DFT results

1. Fe3Pt2Ni3 (Pmmm), -0.5% biaxial strain in the (010) plane: PBEsol calculated bandgap 0.00 eV